1. tetragonal AgCrPd2 (P4/mmm, #123): PET-OMat-S (machine-learned potential) lowest optical phonon at the zone centre (negative if imaginary) 117.4 cm⁻¹
2. Nb5Sb (Cmmm): PET-MAD-S 1.6 (machine-learned potential) lowest optical phonon at the zone centre (negative if imaginary) 89.09 cm⁻¹
3. hexagonal BCaCuPt3 (P6/mmm, #191): SevenNet-0 (machine-learned potential) lowest optical phonon at the zone centre (negative if imaginary) 18.49 cm⁻¹
4. hexagonal Cu2Fe3Ho (P6/mmm, #191): MACE-MPA-0 (machine-learned potential) lowest optical phonon at the zone centre (negative if imaginary) 75.71 cm⁻¹
5. monoclinic Cd2Ga3MgSc6 (C2/m, #12): PBEsol lowest optical phonon at the zone centre (negative if imaginary) 40.25 cm⁻¹
6. hexagonal Al3Ga2Li3Pd (P-62m, #189): PET-MAD-S 1.6 (machine-learned potential) lowest optical phonon at the zone centre (negative if imaginary) 86.05 cm⁻¹
7. tetragonal AlAu6Zr (P4/mmm, #123): PBEsol lowest optical phonon at the zone centre (negative if imaginary) 21.78 cm⁻¹
8. cubic InNiPtRu (F-43m, #216): SOGGA lowest optical phonon at the zone centre (negative if imaginary) 116.6 cm⁻¹
9. tetragonal H5InNa2 (P4/mmm, #123): r²SCAN lowest optical phonon at the zone centre (negative if imaginary) -426.9 cm⁻¹
10. orthorhombic TiZr7 (Immm, #71): MACE-MPA-0 (machine-learned potential) lowest optical phonon at the zone centre (negative if imaginary) 45.10 cm⁻¹
11. B1 yttrium nitride, ε_biax = -0.8% in the (110) plane: PBEsol lowest optical phonon at the zone centre (negative if imaginary) 183.3 cm⁻¹
12. monoclinic Ge3Si2Y2 (C2/m, #12): PBEsol lowest optical phonon at the zone centre (negative if imaginary) 86.41 cm⁻¹
13. orthorhombic Si4Ta3Zr3 (Amm2, #38): PET-OMat-S (machine-learned potential) lowest optical phonon at the zone centre (negative if imaginary) 93.34 cm⁻¹
14. Ca2PdGa3Al4 (P-4m2): PBEsol lowest optical phonon at the zone centre (negative if imaginary) 54.05 cm⁻¹
15. tetragonal Co2GeNi (P4/mmm, #123): r²SCAN lowest optical phonon at the zone centre (negative if imaginary) 145.1 cm⁻¹
16. tetragonal CoFe2NiPd (P4mm, #99): PET-OMat-S (machine-learned potential) lowest optical phonon at the zone centre (negative if imaginary) 64.20 cm⁻¹
17. monoclinic BaHgI2O2Pb (Cm, #8): PBEsol lowest optical phonon at the zone centre (negative if imaginary) 42.98 cm⁻¹, mean electronic relative permittivity 5.796, long-wavelength refractive index (mean over directions) 2.407
18. cubic Cs2F6LiRh (Fm-3m, #225): SG4 lowest optical phonon at the zone centre (negative if imaginary) -92.98 cm⁻¹, mean electronic relative permittivity 2.715, long-wavelength refractive index (mean over directions) 1.648, birefringence (extraordinary less ordinary index) 0.000
19. orthorhombic Ca3NP2Y (Immm, #71): MACE-MPA-0+D3(BJ) (machine-learned potential) lowest optical phonon at the zone centre (negative if imaginary) 72.24 cm⁻¹
20. tetragonal Fe2NiPb (P4/mmm, #123): PET-OMat-S (machine-learned potential) lowest optical phonon at the zone centre (negative if imaginary) 78.11 cm⁻¹
21. V4Fe5Ga (P4/mmm): PET-OMat-S (machine-learned potential) lowest optical phonon at the zone centre (negative if imaginary) 73.77 cm⁻¹
22. rhombohedral CdHg4S3Se2 (R3m, #160): PET-MAD-S 1.6 (machine-learned potential) lowest optical phonon at the zone centre (negative if imaginary) -118.3 cm⁻¹
23. tetragonal Co2Fe5Sn (I4/mmm, #139): MACE-MPA-0 (machine-learned potential) (remark: doubtful: it relaxed to a cell whose proportions differ from the given one's by over 8%) lowest optical phonon at the zone centre (negative if imaginary) 104.8 cm⁻¹
24. monoclinic Br2CaCl4KSb (C2, #5): PET-OMat-S (machine-learned potential) lowest optical phonon at the zone centre (negative if imaginary) 32.64 cm⁻¹